PBE+D3(BJ) predicts that ordered InTe0.5Se0.5 (space group R3m) has a lattice constant a of 4.189 Å, a lattice constant c of 50.74 Å, a density of 5.636 g/cm³, a mean distance to the nearest neighbour of 2.755 Å and a mean spacing of the layers of 8.456 Å.

HSE06@PBE predicts that a two-dimensional crystal of ordered InSe0.5S0.5 (space group P63mc) (2 ML) has a theoretical band gap of 1.89 eV.

DFT (PBEsol) predicts that ordered BaZr0.5Ti0.5O3 (space group P4mm) has a volume of 13.8 Å³/atom.

HSE06@PBE predicts that the (11-20) surface of SnGeSTe (space group R3m) (4.2 Å film) has a theoretical smallest direct gap of 1.860 eV.

WC gives a (100)-oriented HgCd2Te3 surface (space group I-4m2) (film thickness 7.1 Å) an ionization energy of 5.18 eV.

DFT (PBE) gives Ca_Sc in ScRbO2 (space group P63/mmc) (doped with 12.5% calcium and biaxially strained by -4.5% in the (0001) plane) a lattice constant a of 3.137 Å, a lattice constant c of 13.15 Å, a mean distance from the doped site to its 6 nearest neighbours of 2.259 Å and a change in volume per atom of 0.727 %.

DFT-LDA gives the (010) surface of FeAs2 (space group Pnnm) (11.7 Å film) (remark: doubtful) a surface energy of 1.74 J/m2.

PBE+D2 predicts that a two-dimensional crystal of rhombohedral chromic chloride (1 layer thick) has a largest spin moment on one atom of 2.660 μB.

SevenNet-l3i5 (machine-learned potential) predicts that TaTiGe2Si2 (space group F222) has a formation energy of -0.42 eV/atom.

rSCAN gives N_i^× in ordered W0.25Mo0.75N (space group P-6m2) (32-site supercell, all Δμ = 0 relative to the elemental phases) (remark: doubtful: it includes the strain energy of another functional's geometry) a formation energy of 2.82 eV.

optB88-vdW gives a two-dimensional crystal of PtPBr (space group P3m1) (3 ML) (remark: doubtful: it includes the strain energy of another functional's geometry) a cleavage energy of 0.31 J/m2.

r²SCAN+rVV10 predicts that MnP-type WP (space group Pnma) has a density of states within about 0.2 eV of the Fermi level of 0.368 states/eV per atom.